Relaxed structures from a DFT study of InAlP2 (P-4m2) with Mg on 6.25% of the In sites (6.8×10²⁰ cm⁻³); ordered alloy, periodic array of neutral dopants, at the undoped r2SCAN lattice

They can include metastable forms, forms that only their symmetry keeps from distorting, and reference structures, such as a clean host or a free molecule. Many lattices were held, and may come from another functional.

A doped cell (16 Al, 15 In, 1 Mg and 32 P atoms), relaxed in r2SCAN on the undoped crystal's lattice:
64
Lattice="0 0 -11.3876 8.0328 8.0328 5.6938 8.0328 -8.0328 -5.6938" pbc="T T T"
P 8.033 -6.062 -15.523
Al 6.05 -6.021 -14.235
Al 10.016 -6.021 -14.235
P 6.018 -4.012 -12.932
P 10.048 -4.012 -12.932
In 4.005 -4.007 -11.385
In 8.033 -4.02 -11.388
Mg 0 -0.001 -11.387
In 8.034 -0.003 -11.385
P 8.032 -6.024 -9.834
P 4.008 -2.002 -9.828
P 8.033 -2.011 -9.83
P 12.057 -2.001 -9.827
P 4.008 1.998 -9.827
P 8.032 2.006 -9.831
P 12.058 1.999 -9.827
Al 6.019 -2.016 -8.539
Al 10.046 -2.015 -8.538
Al 6.02 2.012 -8.539
Al 10.045 2.012 -8.539
P 6.032 -4.027 -7.25
P 10.032 -4.027 -7.249
P 2.011 -0.002 -7.242
P 6.024 -0.002 -7.247
P 10.041 -0.002 -7.247
P 14.056 -0.002 -7.242
P 6.032 4.024 -7.249
P 10.033 4.023 -7.249
In 8.032 -4.06 -5.672
In 0.001 -0.002 -5.691
In 4.015 -0.003 -5.689
In 8.032 -0.002 -5.692
In 12.051 -0.003 -5.689
In 4.028 4.027 -5.691
In 8.032 4.058 -5.672
P 4.022 -2.018 -4.145
P 8.033 -2.015 -4.143
P 12.043 -2.018 -4.146
P 4.022 2.013 -4.146
P 8.033 2.012 -4.143
P 12.043 2.013 -4.146
P 8.033 6.06 -4.135
Al 2.013 -1.985 -2.841
Al 6.025 -2.009 -2.845
Al 10.041 -2.01 -2.845
Al 14.052 -1.985 -2.841
Al 2.014 1.981 -2.842
Al 6.025 2.006 -2.845
Al 10.04 2.006 -2.845
Al 14.051 1.981 -2.841
Al 6.049 6.018 -2.848
Al 10.016 6.018 -2.848
P 1.972 -0.002 -1.553
P 14.093 -0.002 -1.553
P 6.02 -0.002 -1.546
P 10.046 -0.002 -1.547
P 6.017 4.009 -1.544
P 10.049 4.009 -1.544
In 3.975 -0.001 -0.017
In 12.09 -0.001 -0.017
In 4.005 4.003 0.002
In 8.033 4.016 -0.001
In 12.061 4.003 0.002
P 8.033 6.021 1.553
